Calculated properties

Calculations on Co2Pt [C2/m] (up-up-down-down magnetic structure) with r2SCAN yield a net magnetic moment μ of 0.00 μ_B/atom. With r2SCAN, we obtain for Ge2NbNi [P4/nmm] (FM) a net magnetic moment μ of 0.13 μ_B/atom. Calculations on TiMn2Fe5 [I4/mmm] (-1.5% biaxial strain in the (001) plane) with PBEsol (remark: doubtful: it relaxed to a cell whose proportions differ from the given one's by over 8%) yield a net magnetic moment μ of 0.57 μ_B/atom. Calculations on Bi2PrZn3 [P-3m1] ((0001)-plane biaxial strain: +2.4%) with PBEsol yield a net magnetic moment μ of 0.42 μ_B/atom. With mBJ, we obtain for CrO6RbTe [P312] a net magnetic moment μ of 0.11 μ_B/atom. Calculations on Fe2Ni3Pd2 [C2/m] ((001)-plane biaxial strain: -0.8%) with PBEsol yield a net magnetic moment μ of 1.16 μ_B/atom. With PBEsol, we obtain for AlCoFe2Sc2 [C2/m] ((100)-plane biaxial strain: +2%) a net magnetic moment μ of 0.56 μ_B/atom. With PBEsol, we obtain for FeNiTa3 [Cmme] a net magnetic moment μ of 0.29 μ_B/atom. With HLE17, we obtain for Ca2LaO6Ru [P-1] a net magnetic moment μ of 0.30 μ_B/atom. With r2SCAN, we obtain for CoPt2 [I4/mmm] (+2% biaxial strain in the (001) plane) a net magnetic moment μ of 0.93 μ_B/atom. Calculations on CrFe2Ru [P4/mmm] (+1.6% [110] uniaxial strain) with PBEsol (remark: doubtful) yield a net magnetic moment μ of 0.40 μ_B/atom. Calculations on CoCu7 [P-6m2] with r2SCAN yield a net magnetic moment μ of 0.26 μ_B/atom. Calculations on MnPt5Sb [P4/mmm] with PBEsol yield a net magnetic moment μ of 0.63 μ_B/atom. With r2SCAN, we obtain for Pd6MnNiS8 [P2/m] (+1% uniaxial strain along [100]) a net magnetic moment μ of 0.25 μ_B/atom. With PBE+U, we obtain for LiNaO7V3 [Fmmm] a net magnetic moment μ of 0.00 μ_B/atom. With PBEsol+SOC, we obtain for CsRbMgCrH6 [P3m1] (spins alternating (10-10) planes) a net magnetic moment μ of 0.00 μ_B/atom.